Computed values

r²SCAN predicts that CoNi7 (space group Fm-3m, #225) (lattice parameters set to CoIr7 values) (remark: without LO-TO splitting) has a highest phonon wavenumber at q = 0 (without LO–TO splitting) of 153 1/cm.
HSE gives Ca2SnSb2 (space group Immm) (remark: without LO-TO splitting) a highest phonon wavenumber at q = 0 (without LO–TO splitting) of 190 1/cm.
r²SCAN+rVV10 predicts that Mo6IrPt (space group Pm-3, #200) has a density of electronic states g(E) within roughly 0.4 eV on either side of the Fermi level of 1.064 states/eV per atom.
r²SCAN+D4 predicts that In2S3 (space group R-3c, #167) (ε_biax = +0.5% in the (10-10) plane) has a ΔE vs. the undeformed cell of 0.377 meV atom⁻¹ and a mean in-plane stress σ∥ (positive = tensile) of 0.599 GPa.